HgPb3Te4 in Pm-3m
functional: r²SCAN
volume: 33.4 Å³ per atom

monoclinic Ca$_4$FeNi$_2$C$_5$ in C2/m
functional: r²SCAN
remark: not the ground state; doubtful
bulk modulus: 79 GPa